Calculated properties

r2SCAN meta-GGA gives Si: silicon with 3 As added and 2 Si removed, in charge state +2, structure e4be3a an energy from the start of -0.96 eV.